- Co1 V1 in Pm-3m, cubic: DFT (r2SCAN) shear modulus 105 GPa, Young's modulus 271 GPa
- V2RuPt in Cmmm: DFT (r2SCAN) shear modulus 122 GPa, Young's modulus 314 GPa
- Ag2 Cl3 K1 in P-3m1, trigonal: r2SCAN+rVV10 shear modulus 9 GPa, Young's modulus 26 GPa
- Ba3SrN2F2 in Cm: DFT (r2SCAN) shear modulus 24 GPa, Young's modulus 62 GPa
- Lu1 Pd1 Zn1 in P-62m, hexagonal: DFT (r2SCAN) shear modulus 26 GPa, Young's modulus 73 GPa
- K2ZnCr4O14·2H2O in P-1, triclinic: r2SCAN+rVV10 shear modulus 11 GPa, Young's modulus 31 GPa
- MoZn6 in Fm-3m: DFT (r2SCAN) shear modulus 52 GPa, Young's modulus 134 GPa
- hexagonal cesium nickel trifluoride in P63/mmc, hexagonal: r2SCAN+U shear modulus 11 GPa, Young's modulus 30 GPa
- Co5Al6 in Immm: DFT (r2SCAN) shear modulus 112 GPa, Young's modulus 268.8 GPa
- In2 O5 Zn2 in R3m, rhombohedral: DFT (r2SCAN) shear modulus 48 GPa, Young's modulus 130 GPa
- rhombohedral dichromium trisulfide: DFT (r2SCAN) shear modulus 56 GPa, Young's modulus 133 GPa
- O1 Zn2 Zr4 in C2/m, monoclinic: DFT (r2SCAN) shear modulus 72 GPa, Young's modulus 182 GPa
- Cu3 O4 Si1 in Cmme, orthorhombic: r2SCAN+U shear modulus 30 GPa, Young's modulus 82 GPa
- Rb2Te in P63/mmc: DFT (r2SCAN) shear modulus 7 GPa, Young's modulus 17 GPa
- Ge1 Hg1 Na2 Se4 in I-42m, tetragonal: DFT (r2SCAN) shear modulus 11 GPa, Young's modulus 30 GPa
- K1 Mn3 O6 in C2/c, monoclinic: r2SCAN+U shear modulus 32 GPa, Young's modulus 82 GPa